{"compound": "a-InGaZnO₄ cooled at a rate of 3 × 10¹² K/s", "system": "Ga atom (bonded to 4 O; 3.25 Å from the defect) at interstitial H (charge -1; as H on metal; nearest metals In at 1.8 Å, Ga at 2.7 Å, Zn at 2.9 Å, Ga at 2.9 Å and In at 2.9 Å)", "method": "LAK on r2SCAN geometries", "remark": "such values missed their lab check; a learned potential made the glass; usually not the lowest form at this charge; includes a lasting rearrangement of the glass", "gallium-71 quadrupolar coupling C_Q [MHz]": 27.6}